First-principles data

formula  space group  functional  remark  ΔEf [eV per atom]  measured
Sr3FeTeO7  I4mm  GGA-PBE  -  -2.02  -
CrZnTe2  Pmmm  GGA-PBEsol  not the ground state  0.02  -
InB2N3  R-3c  rev-vdW-DF2  -  -0.61  -
KTlSnF6  P3m1  GGA-PBE  -  -2.49  -
WSnS4  P-6m2  optB88-vdW  -  -0.50  -
Au3CsSbCl  P3m1  GGA-PBEsol  doubtful: it includes the strain energy of another functional's geometry  -0.25  -
Rb2Zr2O5  P4/mmm  r²SCAN  doubtful: it includes the strain energy of another functional's geometry  -2.98  -
ThTi2O6  C2/m  GGA-PBEsol  -  -3.41  formation enthalpy -3095 kJ/mol (monoclinic (thorutite), 298 K)
Sn4PbS2Te3  I4mm  r²SCAN  -  -0.31  -
MnCa2F6  Cmce  PBE+U  -  -3.65  -
Pt3Gd2Tb3  P63/mcm  PBE+U  -  -0.94  -
Ga3B2As5  R3m  GGA-PBEsol  -  -0.01  -